When AlBCu2S4 in I-4 is calculated with HLE17, the theoretical bandgap energy is 3.11 eV.

When YScAl2N4 in P2/m is calculated with evGW0@r2SCAN, the theoretical bandgap energy is 1.72 eV.